Calculated properties

compound	space group	method	largest spin moment on one atom [μB]
trigonal VMoSe3Te	P3m1	TM	0.934